DFT results

We ran PBEsol on PtCuAsS2 (Cmc21) (r²SCAN meta-GGA geometry, axes labelled b, c, a from longest to shortest) (remark: its Fermi surface is small, so slight doping could change this greatly; it has a gap, or nearly one, in some functional, so may be no metal) and found that its ρ₀λ product along a (constant mean free path approximation) is 149 ×10⁻¹⁶ Ω m², its b-axis ρ₀λ figure of merit in the constant-mean-free-path approximation is 247 ×10⁻¹⁶ Ω m², its product of bulk resistivity and electron mean free path for current along c, with constant mean free path is 193 ×10⁻¹⁶ Ω m² and its product of bulk resistivity and electron mean free path ρ0λ (constant λ, conductivity averaged over directions) is 188 ×10⁻¹⁶ Ω m². When PdNb2S6 (C2/m) (r2SCAN-relaxed structure, b < c < a) is calculated with LAK (remark: without dispersion, so weakly bound layers or chains may lie too far apart; its Fermi surface is small, so slight doping could change this greatly; it has a gap, or nearly one, in some functional, so may be no metal), the product of bulk resistivity and electron mean free path ρ0λ (constant λ, conductivity averaged over directions) is 238 ×10⁻¹⁶ Ω m². When NiNbP2 (Pnma) (r2SCAN cell and atomic positions, with c > a > b) is calculated with r2SCAN+SOC, the ρ₀λ product along a (constant mean free path approximation) is 22.4 ×10⁻¹⁶ Ω m², the b-axis ρ₀λ figure of merit in the constant-mean-free-path approximation is 25.9 ×10⁻¹⁶ Ω m², the product of bulk resistivity and electron mean free path for current along c, with constant mean free path is 32.1 ×10⁻¹⁶ Ω m² and the product of bulk resistivity and electron mean free path ρ0λ (constant λ, conductivity averaged over directions) is 26.2 ×10⁻¹⁶ Ω m². We ran LAK on D023 ZrAl3 (I4/mmm) (geometry optimized at the r²SCAN level) and found that its ρ₀λ product along a (constant mean free path approximation) is 16.3 ×10⁻¹⁶ Ω m², its product of bulk resistivity and electron mean free path for current along c, with constant mean free path is 29.7 ×10⁻¹⁶ Ω m² and its product of bulk resistivity and electron mean free path ρ0λ (constant λ, conductivity averaged over directions) is 19.2 ×10⁻¹⁶ Ω m².